DFT results

Ga2SiTe [P-4m2], temperature: 300
functional: Boltzmann equation in r²SCAN
mean κ_lat at room temperature obtained by solving the phonon Boltzmann equation with r2SCAN force constants: 16.61 W/mK
lattice thermal conductivity along the least conductive direction at room temperature (BTE, r2SCAN): 12.34 W/mK
ratio of κL in the most conductive direction to that in the least conductive at room temperature (Boltzmann transport, r²SCAN): 1.52
mean relative phonon linewidth at room temperature (BTE, r2SCAN): 0.71 %
ratio of coherence conductivity κc to total lattice thermal conductivity κL at room temperature (BTE with the r2SCAN functional): 0.21 %

HgCd2S3 [#36], temperature: 300
functional: Boltzmann equation in r²SCAN
mean κ_lat at room temperature obtained by solving the phonon Boltzmann equation with r2SCAN force constants: 1.61 W/mK
lattice thermal conductivity along the least conductive direction at room temperature (BTE, r2SCAN): 1.48 W/mK
ratio of κL in the most conductive direction to that in the least conductive at room temperature (Boltzmann transport, r²SCAN): 1.20
mean fractional phonon linewidth ⟨Γ/ω⟩ at room temperature from r²SCAN: 2.5 %
wave-like tunneling fraction of the lattice thermal conductivity at room temperature calculated with r2SCAN: 7.25 %

AlSiCN [Pmc21], temperature: 300, grain: 20
functional: Boltzmann equation in r²SCAN
mean κ_lat at room temperature obtained by solving the phonon Boltzmann equation with r2SCAN force constants: 214.54 W/mK
lattice thermal conductivity along the least conductive direction at room temperature (BTE, r2SCAN): 198.04 W/mK
ratio of κL in the most conductive direction to that in the least conductive at room temperature (Boltzmann transport, r²SCAN): 1.24
mean relative phonon linewidth at room temperature (BTE, r2SCAN): 0.21 %
ratio of coherence conductivity κc to total lattice thermal conductivity κL at room temperature (BTE with the r2SCAN functional): 0.06 %
average lattice thermal conductivity at room temperature for a grain size of 20 nm (r2SCAN): 25.76 W/mK

MgBe2Te3 [#36], temperature: 300
functional: Boltzmann equation in r²SCAN
mean κ_lat at room temperature obtained by solving the phonon Boltzmann equation with r2SCAN force constants: 17.33 W/mK
lattice thermal conductivity along the least conductive direction at room temperature (BTE, r2SCAN): 15.71 W/mK
ratio of κL in the most conductive direction to that in the least conductive at room temperature (Boltzmann transport, r²SCAN): 1.20
mean fractional phonon linewidth ⟨Γ/ω⟩ at room temperature from r²SCAN: 0.6 %
wave-like tunneling fraction of the lattice thermal conductivity at room temperature calculated with r2SCAN: 0.45 %

HfZr2N4 [#62], temperature: 300
functional: Boltzmann equation in r²SCAN
mean κ_lat at room temperature obtained by solving the phonon Boltzmann equation with r2SCAN force constants: 5.08 W/mK
lattice thermal conductivity along the least conductive direction at room temperature (BTE, r2SCAN): 2.55 W/mK
ratio of κL in the most conductive direction to that in the least conductive at room temperature (Boltzmann transport, r²SCAN): 3.71
mean fractional phonon linewidth ⟨Γ/ω⟩ at room temperature from r²SCAN: 2.8 %
wave-like tunneling fraction of the lattice thermal conductivity at room temperature calculated with r2SCAN: 11.5 %

Mg2ZnS3 [#36], temperature: 300
functional: Boltzmann equation in r²SCAN
mean κ_lat at room temperature obtained by solving the phonon Boltzmann equation with r2SCAN force constants: 14.23 W/mK
lowest directional κL at room temperature (r2SCAN): 13.1 W/mK
ratio of κL in the most conductive direction to that in the least conductive at room temperature (Boltzmann transport, r²SCAN): 1.21
mean relative phonon linewidth at room temperature (BTE, r2SCAN): 0.87 %
ratio of coherence conductivity κc to total lattice thermal conductivity κL at room temperature (BTE with the r2SCAN functional): 1.18 %

Ba2S3 [#14], temperature: 300, grain: 20
functional: Boltzmann equation in r²SCAN
mean κ_lat at room temperature obtained by solving the phonon Boltzmann equation with r2SCAN force constants: 0.80 W/mK
lattice thermal conductivity along the least conductive direction at room temperature (BTE, r2SCAN): 0.78 W/mK
ratio of κL in the most conductive direction to that in the least conductive at room temperature (Boltzmann transport, r²SCAN): 1.06
mean relative phonon linewidth at room temperature (BTE, r2SCAN): 5.65 %
ratio of coherence conductivity κc to total lattice thermal conductivity κL at room temperature (BTE with the r2SCAN functional): 27.65 %
average lattice thermal conductivity at room temperature for a grain size of 20 nm (r2SCAN): 0.549 W/mK

AlGeSe3 [#148], temperature: 300
functional: Boltzmann equation in r²SCAN+D4
mean κ_lat at room temperature obtained by solving the phonon Boltzmann equation with r2SCAN force constants: 6.37 W/mK
lattice thermal conductivity along the least conductive direction at room temperature (BTE, r2SCAN): 1.53 W/mK
r2SCAN+rVV10 anisotropy ratio (max/min) of the lattice thermal conductivity at room temperature: 5.7
mean fractional phonon linewidth ⟨Γ/ω⟩ at room temperature from vdW-corrected r²SCAN: 1.9 %
ratio of coherence conductivity κc to total lattice thermal conductivity κL at room temperature (BTE with the r2SCAN functional): 3.00 %

Sc2SiTe [P63/mmc], temperature: 300
functional: Boltzmann equation in r²SCAN
remark: without scattering by electrons; metallic, and in good metals electrons carry most of the heat; the lattice part leaves out scattering by electrons, so may be too high
mean κ_lat at room temperature obtained by solving the phonon Boltzmann equation with r2SCAN force constants: 7.95 W/mK
lowest directional κL at room temperature (r2SCAN): 7.70 W/mK
κph anisotropy (most conductive over least conductive direction) at room temperature in r2SCAN: 1.05

Cu2ZnSnTe3Se [#1], temperature: 300
functional: Boltzmann equation in r²SCAN
mean κ_lat at room temperature obtained by solving the phonon Boltzmann equation with r2SCAN force constants: 7.29 W/mK
lowest directional κL at room temperature (r2SCAN): 6.92 W/mK
κph anisotropy (most conductive over least conductive direction) at room temperature in r2SCAN: 1.09
mean fractional phonon linewidth ⟨Γ/ω⟩ at room temperature from r²SCAN: 1.5 %
ratio of coherence conductivity κc to total lattice thermal conductivity κL at room temperature (BTE with the r2SCAN functional): 1.19 %

GeSi2O6 [#5], temperature: 300
functional: Boltzmann equation in r²SCAN
mean κ_lat at room temperature obtained by solving the phonon Boltzmann equation with r2SCAN force constants: 6.35 W/mK
lowest directional κL at room temperature (r2SCAN): 4.58 W/mK
κph anisotropy (most conductive over least conductive direction) at room temperature in r2SCAN: 1.95
mean fractional phonon linewidth ⟨Γ/ω⟩ at room temperature from r²SCAN: 1.7 %
ratio of coherence conductivity κc to total lattice thermal conductivity κL at room temperature (BTE with the r2SCAN functional): 3.89 %

DyPaO4 [#141], temperature: 300
functional: Boltzmann equation in r²SCAN
mean κ_lat at room temperature obtained by solving the phonon Boltzmann equation with r2SCAN force constants: 9.93 W/mK
lattice thermal conductivity along the least conductive direction at room temperature (BTE, r2SCAN): 9.86 W/mK
ratio of κL in the most conductive direction to that in the least conductive at room temperature (Boltzmann transport, r²SCAN): 1.02
mean fractional phonon linewidth ⟨Γ/ω⟩ at room temperature from r²SCAN: 2.5 %
ratio of coherence conductivity κc to total lattice thermal conductivity κL at room temperature (BTE with the r2SCAN functional): 8.00 %

AgCuZnSnTe4 [#82], temperature: 300
functional: Boltzmann equation in r²SCAN+rVV10
mean κ_lat at room temperature obtained by solving the phonon Boltzmann equation with r2SCAN force constants: 3.42 W/mK
lattice thermal conductivity along the least conductive direction at room temperature (BTE, r2SCAN): 3.12 W/mK
ratio of κL in the most conductive direction to that in the least conductive at room temperature (Boltzmann transport, r²SCAN): 1.15
mean fractional phonon linewidth ⟨Γ/ω⟩ at room temperature from vdW-corrected r²SCAN: 2.3 %
ratio of coherence conductivity κc to total lattice thermal conductivity κL at room temperature (BTE with the r2SCAN functional): 2.32 %

CdBeSe2 [I-42d], temperature: 300
functional: Boltzmann equation in r²SCAN
mean κ_lat at room temperature obtained by solving the phonon Boltzmann equation with r2SCAN force constants: 7.18 W/mK
lattice thermal conductivity along the least conductive direction at room temperature (BTE, r2SCAN): 6.27 W/mK
ratio of κL in the most conductive direction to that in the least conductive at room temperature (Boltzmann transport, r²SCAN): 1.22
mean fractional phonon linewidth ⟨Γ/ω⟩ at room temperature from r²SCAN: 0.9 %

Zn2SiTe4 [#82], temperature: 300
functional: Boltzmann equation in r²SCAN+rVV10
mean κ_lat at room temperature obtained by solving the phonon Boltzmann equation with r2SCAN force constants: 5.41 W/mK
lattice thermal conductivity along the least conductive direction at room temperature (BTE, r2SCAN): 4.07 W/mK
ratio of κL in the most conductive direction to that in the least conductive at room temperature (Boltzmann transport, r²SCAN): 1.49
mean fractional phonon linewidth ⟨Γ/ω⟩ at room temperature from vdW-corrected r²SCAN: 0.8 %

ordered Mg0.5Zn0.5S [#33], temperature: 300
functional: Boltzmann equation in r²SCAN+rVV10
mean κ_lat at room temperature obtained by solving the phonon Boltzmann equation with r2SCAN force constants: 12.51 W/mK
lattice thermal conductivity along the least conductive direction at room temperature (BTE, r2SCAN): 11.97 W/mK
ratio of κL in the most conductive direction to that in the least conductive at room temperature (Boltzmann transport, r²SCAN): 1.10
mean relative phonon linewidth at room temperature (BTE, r2SCAN): 1.11 %
ratio of coherence conductivity κc to total lattice thermal conductivity κL at room temperature (BTE with the r2SCAN functional): 1.38 %

PbIn2O5 [Pnma], temperature: 300
functional: Boltzmann equation in r²SCAN
mean κ_lat at room temperature obtained by solving the phonon Boltzmann equation with r2SCAN force constants: 1.92 W/mK
lowest directional κL at room temperature (r2SCAN): 1.16 W/mK
ratio of κL in the most conductive direction to that in the least conductive at room temperature (Boltzmann transport, r²SCAN): 2.34
mean relative phonon linewidth at room temperature (BTE, r2SCAN): 5.98 %
ratio of coherence conductivity κc to total lattice thermal conductivity κL at room temperature (BTE with the r2SCAN functional): 22.25 %

NaAcS2 [#166], temperature: 300
functional: Boltzmann equation in r²SCAN
mean κ_lat at room temperature obtained by solving the phonon Boltzmann equation with r2SCAN force constants: 2.03 W/mK
lattice thermal conductivity along the least conductive direction at room temperature (BTE, r2SCAN): 1.14 W/mK
ratio of κL in the most conductive direction to that in the least conductive at room temperature (Boltzmann transport, r²SCAN): 2.17
mean fractional phonon linewidth ⟨Γ/ω⟩ at room temperature from r²SCAN: 4.5 %
ratio of coherence conductivity κc to total lattice thermal conductivity κL at room temperature (BTE with the r2SCAN functional): 4.04 %

ZrSnSe4 [P-3m1], temperature: 300
functional: Boltzmann equation in r²SCAN+rVV10
mean κ_lat at room temperature obtained by solving the phonon Boltzmann equation with r2SCAN force constants: 7.09 W/mK
lattice thermal conductivity along the least conductive direction at room temperature (BTE, r2SCAN): 1.33 W/mK
ratio of κL in the most conductive direction to that in the least conductive at room temperature (Boltzmann transport, r²SCAN): 7.50
mean relative phonon linewidth at room temperature (BTE, r2SCAN): 1.71 %
ratio of coherence conductivity κc to total lattice thermal conductivity κL at room temperature (BTE with the r2SCAN functional): 1.57 %

ordered InSe0.75S0.25 [#8], temperature: 300
functional: Boltzmann equation in r²SCAN+rVV10
mean κ_lat at room temperature obtained by solving the phonon Boltzmann equation with r2SCAN force constants: 7.23 W/mK
lattice thermal conductivity along the least conductive direction at room temperature (BTE, r2SCAN): 1.56 W/mK
ratio of κL in the most conductive direction to that in the least conductive at room temperature (Boltzmann transport, r²SCAN): 6.83
mean relative phonon linewidth at room temperature (BTE, r2SCAN): 0.90 %
ratio of coherence conductivity κc to total lattice thermal conductivity κL at room temperature (BTE with the r2SCAN functional): 1.00 %

GaP, temperature: 300, grain: 1
functional: Boltzmann equation in r²SCAN
mean κ_lat at room temperature obtained by solving the phonon Boltzmann equation with r2SCAN force constants: 102.07 W/mK
lattice thermal conductivity along the least conductive direction at room temperature (BTE, r2SCAN): 102.07 W/mK
ratio of κL in the most conductive direction to that in the least conductive at room temperature (Boltzmann transport, r²SCAN): 1.00
mean relative phonon linewidth at room temperature (BTE, r2SCAN): 0.59 %
ratio of coherence conductivity κc to total lattice thermal conductivity κL at room temperature (BTE with the r2SCAN functional): 0.39 %
average lattice thermal conductivity at room temperature for a grain size of 1 nm (BTE, r2SCAN): 0.770 W/mK
experiment: thermal conductivity 77 W/(m K) (zincblende, 298 K)

TiSn8GeO20 [Cmm2], temperature: 300
functional: Boltzmann equation in r²SCAN
mean κ_lat at room temperature obtained by solving the phonon Boltzmann equation with r2SCAN force constants: 18.01 W/mK
lowest directional κL at room temperature (r2SCAN): 15.8 W/mK
ratio of κL in the most conductive direction to that in the least conductive at room temperature (Boltzmann transport, r²SCAN): 1.31
mean relative phonon linewidth at room temperature (BTE, r2SCAN): 1.20 %
ratio of coherence conductivity κc to total lattice thermal conductivity κL at room temperature (BTE with the r2SCAN functional): 4.37 %

La2AlTe [#12], temperature: 300
functional: Boltzmann equation in r²SCAN
remark: without scattering by electrons or spins; metallic, and in good metals electrons carry most of the heat; the lattice part leaves out scattering by electrons, so may be too high
mean κ_lat at room temperature obtained by solving the phonon Boltzmann equation with r2SCAN force constants: 1.29 W/mK
lattice thermal conductivity along the least conductive direction at room temperature (BTE, r2SCAN): 1.25 W/mK
ratio of κL in the most conductive direction to that in the least conductive at room temperature (Boltzmann transport, r²SCAN): 1.10

Cu2HgGeTeS3 [Cm], temperature: 300
functional: Boltzmann equation in r²SCAN
mean κ_lat at room temperature obtained by solving the phonon Boltzmann equation with r2SCAN force constants: 1.22 W/mK
lattice thermal conductivity along the least conductive direction at room temperature (BTE, r2SCAN): 0.96 W/mK
ratio of κL in the most conductive direction to that in the least conductive at room temperature (Boltzmann transport, r²SCAN): 1.41
mean relative phonon linewidth at room temperature (BTE, r2SCAN): 4.18 %
ratio of coherence conductivity κc to total lattice thermal conductivity κL at room temperature (BTE with the r2SCAN functional): 8.05 %

Ag2MgSiTe4 [#82], temperature: 300
functional: Boltzmann equation in r²SCAN+rVV10
mean κ_lat at room temperature obtained by solving the phonon Boltzmann equation with r2SCAN force constants: 0.82 W/mK
lattice thermal conductivity along the least conductive direction at room temperature (BTE, r2SCAN): 0.77 W/mK
ratio of κL in the most conductive direction to that in the least conductive at room temperature (Boltzmann transport, r²SCAN): 1.09
mean fractional phonon linewidth ⟨Γ/ω⟩ at room temperature from vdW-corrected r²SCAN: 4.1 %
coherence fraction κC/(κP + κC) at room temperature in vdW-corrected r2SCAN: 11.23 %

LaNiI [P-3m1], temperature: 300
functional: Boltzmann equation in r²SCAN+rVV10
mean κ_lat at room temperature obtained by solving the phonon Boltzmann equation with r2SCAN force constants: 2.30 W/mK
lattice thermal conductivity along the least conductive direction at room temperature (BTE, r2SCAN): 0.62 W/mK
r2SCAN+rVV10 anisotropy ratio (max/min) of the lattice thermal conductivity at room temperature: 5.03
mean fractional phonon linewidth ⟨Γ/ω⟩ at room temperature from vdW-corrected r²SCAN: 2.3 %
ratio of coherence conductivity κc to total lattice thermal conductivity κL at room temperature (BTE with the r2SCAN functional): 3.00 %

Cu2ZnSiSe2S2 [#7], temperature: 300
functional: Boltzmann equation in r²SCAN
mean κ_lat at room temperature obtained by solving the phonon Boltzmann equation with r2SCAN force constants: 4.63 W/mK
lattice thermal conductivity along the least conductive direction at room temperature (BTE, r2SCAN): 4.49 W/mK
ratio of κL in the most conductive direction to that in the least conductive at room temperature (Boltzmann transport, r²SCAN): 1.08
mean relative phonon linewidth at room temperature (BTE, r2SCAN): 2.79 %
ratio of coherence conductivity κc to total lattice thermal conductivity κL at room temperature (BTE with the r2SCAN functional): 2.87 %

CuBe2GaTe4 [#82], temperature: 300
functional: Boltzmann equation in r²SCAN
mean κ_lat at room temperature obtained by solving the phonon Boltzmann equation with r2SCAN force constants: 17.72 W/mK
lattice thermal conductivity along the least conductive direction at room temperature (BTE, r2SCAN): 16.95 W/mK
ratio of κL in the most conductive direction to that in the least conductive at room temperature (Boltzmann transport, r²SCAN): 1.07
mean relative phonon linewidth at room temperature (BTE, r2SCAN): 0.71 %
ratio of coherence conductivity κc to total lattice thermal conductivity κL at room temperature (BTE with the r2SCAN functional): 0.29 %

ordered Mg0.5Zn0.5Te0.5Se0.5 [#156], temperature: 300
functional: Boltzmann equation in r²SCAN
mean κ_lat at room temperature obtained by solving the phonon Boltzmann equation with r2SCAN force constants: 13.28 W/mK
lattice thermal conductivity along the least conductive direction at room temperature (BTE, r2SCAN): 10.92 W/mK
ratio of κL in the most conductive direction to that in the least conductive at room temperature (Boltzmann transport, r²SCAN): 1.32
mean relative phonon linewidth at room temperature (BTE, r2SCAN): 0.92 %
ratio of coherence conductivity κc to total lattice thermal conductivity κL at room temperature (BTE with the r2SCAN functional): 0.27 %

Ge2ON2 [#36], temperature: 300, grain: 20
functional: Boltzmann equation in r²SCAN
mean κ_lat at room temperature obtained by solving the phonon Boltzmann equation with r2SCAN force constants: 42.17 W/mK
lattice thermal conductivity along the least conductive direction at room temperature (BTE, r2SCAN): 31.50 W/mK
ratio of κL in the most conductive direction to that in the least conductive at room temperature (Boltzmann transport, r²SCAN): 1.58
mean relative phonon linewidth at room temperature (BTE, r2SCAN): 0.63 %
ratio of coherence conductivity κc to total lattice thermal conductivity κL at room temperature (BTE with the r2SCAN functional): 0.43 %
average lattice thermal conductivity at room temperature for a grain size of 20 nm (r2SCAN): 7.54 W/mK

epsilon-FeSi, temperature: 300
functional: Boltzmann equation in r²SCAN
mean κ_lat at room temperature obtained by solving the phonon Boltzmann equation with r2SCAN force constants: 28.43 W/mK
lattice thermal conductivity along the least conductive direction at room temperature (BTE, r2SCAN): 28.43 W/mK
ratio of κL in the most conductive direction to that in the least conductive at room temperature (Boltzmann transport, r²SCAN): 1.00
mean relative phonon linewidth at room temperature (BTE, r2SCAN): 0.35 %
ratio of coherence conductivity κc to total lattice thermal conductivity κL at room temperature (BTE with the r2SCAN functional): 0.45 %
experiment: thermal conductivity 10 W/(m K) (298 K)

MgGa2GeN4 [#31], temperature: 300, grain: 20
functional: Boltzmann equation in r²SCAN
mean κ_lat at room temperature obtained by solving the phonon Boltzmann equation with r2SCAN force constants: 92.21 W/mK
lattice thermal conductivity along the least conductive direction at room temperature (BTE, r2SCAN): 87.38 W/mK
ratio of κL in the most conductive direction to that in the least conductive at room temperature (Boltzmann transport, r²SCAN): 1.11
mean relative phonon linewidth at room temperature (BTE, r2SCAN): 0.43 %
ratio of coherence conductivity κc to total lattice thermal conductivity κL at room temperature (BTE with the r2SCAN functional): 0.18 %
average lattice thermal conductivity at room temperature for a grain size of 20 nm (r2SCAN): 9.34 W/mK